## Si: silicon with 1 C and 2 N added, and 1 Si removed, structure 168361
PBEsol results
relative energy (starting structure = 0): 1.62 eV

## GaN: GaN with 1 C added and 2 N removed, in charge state −1, structure b8856f
PBEsol results
relative energy (starting structure = 0): 0.06 eV

## HfO2: monoclinic HfO2 with 2 Al added, and 2 Hf and 1 O removed, structure e1d2c3
r2SCAN results
relative energy (starting structure = 0): -0.69 eV